First-principles data

formula	symmetry	functional	result
monoclinic Na$_4$Mn$_2$P$_2$O$_7$F$_6$	P2/c, No. 13	r²SCAN+U	electron density of states mass 17 m_e; effective density of conduction states at 300 K 1.8e+21 per cm³; distance to the next conduction band of its spin 0.00 eV; distance to the conduction bottom of the other spin 0.27 eV; hole mass 30 m_e; hole density of states mass 14 m_e
monoclinic KBN$_2$H$_6$	P2$_1$, No. 4	r²SCAN+rVV10	electron density of states mass 2.2 m_e; effective density of conduction states at 300 K 8.3e+19 per cm³; distance to the next conduction band 0.55 eV; hole mass 6.2 m_e; hole density of states mass 9.5 m_e; effective density of valence states at 300 K 7.3e+20 per cm³
KAlGe2O6	C2/c	DFT-r2SCAN	electron density of states mass 0.45 m_e; effective density of conduction states at 300 K 7.5e+18 per cm³; distance to the next conduction band 1.49 eV; hole mass 6.8 m_e; hole density of states mass 9.9 m_e; effective density of valence states at 300 K 7.8e+20 per cm³
triclinic C$_{14}$H$_{26}$Cl$_8$Cu$_2$N$_4$O$_2$	P$\bar{1}$, No. 2	r²SCAN+rVV10	electron density of states mass 18 m_e; effective density of conduction states at 300 K 1.9e+21 per cm³; distance to the next conduction band of its spin 1.34 eV; hole density of states mass 14 m_e; effective density of valence states at 300 K 1.3e+21 per cm³; distance to the next valence band of its spin 0.20 eV
CsNiBr3	P63/mmc	r²SCAN+U+rVV10	electron density of states mass 8.9 m_e; effective density of conduction states at 300 K 6.6e+20 per cm³; distance to the next conduction band of its spin 0.00 eV; hole mass 2.7 m_e; hole density of states mass 9.3 m_e; effective density of valence states at 300 K 7.1e+20 per cm³
C7H7N3O2	Pc	r²SCAN+rVV10	electron density of states mass 4.6 m_e; effective density of conduction states at 300 K 2.5e+20 per cm³; distance to the next conduction band 0.06 eV; hole mass 11 m_e; hole density of states mass 12 m_e; effective density of valence states at 300 K 1.1e+21 per cm³
rhombohedral UY$_6$O$_{12}$	R$\bar{3}$, No. 148	DFT-r2SCAN	electron density of states mass 21 m_e; effective density of conduction states at 300 K 2.5e+21 per cm³; distance to the next conduction band 0.72 eV; hole mass 4.3 m_e; hole density of states mass 12 m_e; effective density of valence states at 300 K 1.1e+21 per cm³
trigonal AgCrRb$_2$H$_6$	P$\bar{3}$m1, No. 164	DFT-r2SCAN	electron density of states mass 4.6 m_e; effective density of conduction states at 300 K 2.5e+20 per cm³; distance to the next conduction band of its spin 0.99 eV; hole mass 2.6 m_e; hole density of states mass 3.9 m_e; effective density of valence states at 300 K 2e+20 per cm³
Ba2VS3F2	Pnma	DFT-r2SCAN	electron density of states mass 12 m_e; effective density of conduction states at 300 K 1.1e+21 per cm³; distance to the next conduction band of its spin 0.00 eV; distance to the conduction bottom of the other spin 0.66 eV; hole mass 29 m_e; hole density of states mass 15 m_e
monoclinic VCuCsCl$_6$	C2, No. 5	r²SCAN+U+rVV10	electron density of states mass 7.0 m_e; effective density of conduction states at 300 K 4.6e+20 per cm³; distance to the next conduction band of its spin 0.51 eV; distance to the conduction bottom of the other spin 1.81 eV; hole mass 24 m_e; hole density of states mass 10 m_e
RbTaCl6	R-3m	r²SCAN+rVV10	electron density of states mass 4.0 m_e; effective density of conduction states at 300 K 2e+20 per cm³; distance to the next conduction band 0.11 eV; hole mass 1.6 m_e; hole density of states mass 1.8 m_e; effective density of valence states at 300 K 6.1e+19 per cm³
NaMo(SO4)2	P-3	r²SCAN+U	electron density of states mass 11 m_e; effective density of conduction states at 300 K 8.9e+20 per cm³; distance to the next conduction band of its spin 0.00 eV; distance to the conduction bottom of the other spin 0.19 eV; hole mass 28 m_e; hole density of states mass 20 m_e
orthorhombic Nb$_3$NaO$_8$	Pmmn, No. 59	DFT-r2SCAN	electron density of states mass 2.5 m_e; effective density of conduction states at 300 K 1e+20 per cm³; distance to the next conduction band 0.00 eV; hole mass 5.0 m_e; hole density of states mass 6.4 m_e; effective density of valence states at 300 K 4.1e+20 per cm³
monoclinic Ga$_2$AgBr$_8$	C2/m, No. 12	r²SCAN+rVV10	electron density of states mass 13 m_e; effective density of conduction states at 300 K 1.2e+21 per cm³; distance to the next conduction band of its spin 2.88 eV; hole mass 18 m_e; hole density of states mass 12 m_e; effective density of valence states at 300 K 9.8e+20 per cm³
monoclinic CeLaTl$_2$S$_4$	P2/m, No. 10	r²SCAN+rVV10	electron density of states mass 5.1 m_e; effective density of conduction states at 300 K 2.9e+20 per cm³; distance to the next conduction band of its spin 0.00 eV; distance to the conduction bottom of the other spin 0.35 eV; hole density of states mass 14 m_e; effective density of valence states at 300 K 1.3e+21 per cm³
hexagonal TlLiSeO$_4$	P6$_3$, No. 173	DFT-r2SCAN	electron density of states mass 2.0 m_e; effective density of conduction states at 300 K 7.1e+19 per cm³; distance to the next conduction band 0.75 eV; hole mass 4.7 m_e; hole density of states mass 7.7 m_e; effective density of valence states at 300 K 5.4e+20 per cm³
ZnRu2O6	P42/mnm	DFT-r2SCAN	electron density of states mass 4.8 m_e; effective density of conduction states at 300 K 2.6e+20 per cm³; distance to the next conduction band of its spin 0.04 eV; hole mass 3.1 m_e; hole density of states mass 7.9 m_e; effective density of valence states at 300 K 5.5e+20 per cm³
KCuOsCl6	C2	r²SCAN+rVV10	electron density of states mass 9.0 m_e; effective density of conduction states at 300 K 6.8e+20 per cm³; distance to the next conduction band of its spin 0.12 eV; distance to the conduction bottom of the other spin 2.01 eV; hole mass 4.5 m_e; hole density of states mass 5.5 m_e
monoclinic LaGeN$_2$	C2/c, No. 15	DFT-r2SCAN	electron density of states mass 0.59 m_e; effective density of conduction states at 300 K 1.1e+19 per cm³; distance to the next conduction band 0.39 eV; hole mass 1.8 m_e; hole density of states mass 2.0 m_e; effective density of valence states at 300 K 7.2e+19 per cm³
monoclinic BiTlGeS$_3$	P2$_1$/m, No. 11	r²SCAN+rVV10	electron density of states mass 0.67 m_e; effective density of conduction states at 300 K 1.4e+19 per cm³; distance to the next conduction band 0.00 eV; hole mass 0.60 m_e; hole density of states mass 1.2 m_e; effective density of valence states at 300 K 3.5e+19 per cm³
Na2Tm2US6	C2/m	DFT-r2SCAN	electron density of states mass 12 m_e; effective density of conduction states at 300 K 1e+21 per cm³; distance to the next conduction band of its spin 0.16 eV; hole mass 45 m_e; hole density of states mass 20 m_e; effective density of valence states at 300 K 2.2e+21 per cm³
MgP8N14	Cmcm	DFT-r2SCAN	electron density of states mass 0.86 m_e; effective density of conduction states at 300 K 2e+19 per cm³; distance to the next conduction band 0.12 eV; hole mass 2.9 m_e; hole density of states mass 6.2 m_e; effective density of valence states at 300 K 3.9e+20 per cm³
monoclinic V$_2$O$_{11}$Se$_2$	C2/c, No. 15	DFT-r2SCAN	electron density of states mass 3.1 m_e; effective density of conduction states at 300 K 1.4e+20 per cm³; distance to the next conduction band 0.00 eV; hole mass 4.6 m_e; hole density of states mass 7.7 m_e; effective density of valence states at 300 K 5.3e+20 per cm³
orthorhombic CrMnO$_4$	Cmcm, No. 63	r²SCAN+U	electron density of states mass 0.60 m_e; effective density of conduction states at 300 K 1.2e+19 per cm³; distance to the next conduction band of its spin 0.36 eV; distance to the conduction bottom of the other spin 0.57 eV; hole mass 2.2 m_e; hole density of states mass 1.4 m_e